Simulation summary

RPBE run on diffusion of the Cu vacancy along the (112)[1-10] symmetric tilt grain boundary in θ-CuAl2 (remark: not checked against measurements) finished: defect segregation energy, E_seg, from the CuAl2 bulk to the boundary (negative for attraction) = -0.69 eV
GGA-PBEsol run on diffusion of the Al vacancy along the coincidence interface of Al-terminated θ-CuAl2(001) with Ti(0001), matched at 3:15 surface cells, rotated by 15°, Ti strained by 0.1% and -3.6% (remark: the same calculation in r2SCAN missed its lab check; an idealized interface; metastable, as the host can rebuild around the defect; not relaxed in its magnetic state; the interface was relaxed in a higher electronic state) finished: defect segregation energy, E_seg, from the CuAl2 bulk to the boundary (negative for attraction) = -0.49 eV
GGA-PBEsol run on diffusion of the Al vacancy along the metastable form of the coincidence interface of Al-terminated θ-CuAl2(001) with N-terminated WC-type TaN(0001), matched at 3:15 surface cells, rotated by 15°, TaN strained by 0.1% and -3.7% (remark: the same calculation in r2SCAN missed its lab check; an idealized interface; the clean interface may be only metastable; a lower structure may exist) finished: defect segregation energy, E_seg, from the CuAl2 bulk to the boundary (negative for attraction) = -1.29 eV
GGA-PBEsol run on diffusion of the Cu vacancy along the coincidence interface of Al-terminated θ-CuAl2(001) with TiN(001), matched at 1:4 surface cells, rotated by 0°, TiN strained by 0.3% and 0.3% (remark: the same calculation in r2SCAN missed its lab check; an idealized interface) finished: defect segregation energy, E_seg, from the CuAl2 bulk to the boundary (negative for attraction) = 0.07 eV
r²SCAN run on diffusion of the Cu vacancy along the coincidence interface of Al-terminated θ-CuAl2(001) with O-terminated α-quartz SiO2(0001), matched at 3:5 surface cells, rotated by 15°, SiO2 strained by 3.5% and -0.4% (remark: this method missed its lab check; an idealized interface) finished: defect segregation energy, E_seg, from the CuAl2 bulk to the boundary (negative for attraction) = -0.99 eV
rev-vdW-DF2 run on diffusion of the Al vacancy along the coincidence interface of Al-terminated θ-CuAl2(001) with two sheets of graphene, matched at 3:20 surface cells, rotated by 15°, graphene strained by 3.5% and -0.4% (remark: the same calculation in r2SCAN missed its lab check; an idealized interface) finished: defect segregation energy, E_seg, from the CuAl2 bulk to the boundary (negative for attraction) = -0.47 eV